Calculated properties

compound	theory	ΔV (doped − undoped) [Å^3]	remaining energy difference once the dopant is removed [eV]	absolute value of the volume change that persists after the dopant is removed [Å^3]
sample 1 of Si₀.₅Ge₀.₅ contacted by amorphous Ti₀.₆₂(Si,Ge)0.38 with the Si atom at site 2 of plane 4 (adjacent to 2 Ge and 2 Si) replaced by As	DFT (r2SCAN)	2.76	0.00091	0.13